Computed values

DFT (r2SCAN) predicts that silver at the Σ13 (431)[-111] symmetric tilt boundary of face-centered cubic Cu (one solute per 0.98 nm² of boundary area) (remark: not checked against measurements) has a free-surface segregation energy from a substitutional site in bulk Cu (negative if bound) (solute left where the cleavage finds it) of -0.58 eV.